Computed values

[optB88-vdW//rev-vdW-DF2] surface reaction HCHO_ads → CH2_ads + O_ads on Mo(110) with 8.9 × 10¹⁴ cm⁻² of preadsorbed Cl, surface cell area 1.12 nm² (remark: not checked against measurements; the layer rearranges into a higher form than its reference, and a lower one may exist): ΔE_r (each adsorbed species calculated separately) = -1.26 eV
[r2SCAN+rVV10] Si adatom on bare InAs(110) (remark: not checked against measurements; a lower site may have been missed; one such structure, met by chance): free-atom-referenced adsorption energy once the atom has entered or restructured the surface = -3.700 eV
[r2SCAN+rVV10] Q³ α-cristobalite SiO2(101) surface (4.9 SiOH nm⁻²), band of the Si-O stretch of OH bonded to Si (mixed with the motion of the slab's own bonds; 4 modes per cell) at the reacting site after the step O-HfCl3* + glycol → O-HfCl2(OCH2CH2OH)* + HCl (earlier: HfCl4 binds at O-H and loses Cl as HCl), cell area 1.6 nm² (remark: such values missed their lab check in r2SCAN+rVV10; the product may have lower forms): ν̃_harm of the band's lowest-wavenumber component = 950 cm^-1, ω_harm (highest mode of the band) = 980 cm^-1
[HSE06] H at an interstitial site in amorphous In-Ti oxide (In:Ti = 5:1 at. ratio), Δμ = 0 relative to ½H2, E_F = CBM, sample 6 with 155 atoms (remark: a learned potential made the glass; not checked against measurements; includes a lasting rearrangement of the glass): defect formation energy at the lowest-energy site (q = -1, OH beside two trapped electrons) = -0.16 eV